Calculated properties

| crystal | case | functional | shortest bond from adsorbate O to surface W [Å] |
|---|---|---|---|
| MeCHO adsorbed on bare W(110) | coverage 0.88 per nm², intact | vdW-DF2 | 2.11 |